{"formula": "bare Pt(111)", "case": "C atom (in C2H5Al; bonded to 3 H and C) of reacted AlEt3 (split into C2H5Al (on Pt) and 2 × C2H5 (on Pt)), coverage 0.94 per nm²", "xc": "r2SCAN+rVV10", "remark": "other products may be lower", "bond length C-H [Å]": 1.09, "bond length C-C [Å]": 1.54, "height above the adsorbate-free surface's top heavy atom [Å]": 4.1}